Simulation summary

Task: estimate the r2SCAN meta-GGA result for the fluorine-on-oxygen substitutional defect in InGaZnO₄ (amorphous) (charge +1, as a fluoride ion, with F bonded to Ga at 1.90 Å, Zn at 2.21 Å, In at 2.53 Å) (remark: a learned potential made the glass).
Answer: highest harmonic wavenumber of the defect's atoms, with the host held 404 cm-1 and Bader charge of that F -0.79 e

Task: estimate the r2SCAN meta-GGA result for F interstitial in amorphous In-Ga-Zn-O (In:Ga:Zn = 5:1:6) (charge -1, as a fluoride ion, with F bonded to Zn at 1.98 Å, In at 2.14 Å, Zn at 2.29 Å) (remark: a learned potential made the glass).
Answer: highest harmonic wavenumber of the defect's atoms, with the host held 431 cm-1 and Bader charge of that F -0.79 e

Task: estimate the r2SCAN meta-GGA result for fluorine substituting for oxygen in amorphous gallium zinc oxide with Ga:Zn = 1:1 (charge: +1, species: fluoride, F neighbors: Ga 1.83 Å, Zn 1.98 Å) (remark: a learned potential made the glass).
Answer: highest harmonic wavenumber of the defect's atoms, with the host held 527 cm-1 and Bader charge of that F -0.77 e